Simulation summary

[r2SCAN] niobium diselenide (NbSe2) in P6_3/mmc, #194, wavelength: 633, thickness: 200: minimum plasma frequency over polarization directions = 1.02 eV, 633 nm reflectivity = 28 %, −ε1/ε2 at 633 nm = 0.00, L* = 59, redness (a*) = 4, CIE 1976 colour parameter b* = -9
[r2SCAN] cubic perovskite BaNbO3 in Pm-3m: minimum plasma frequency over polarization directions = 4.67 eV, solar absorptance of a flat surface = 38 %, T_vis (daylight, 200 nm thick film) = 45 %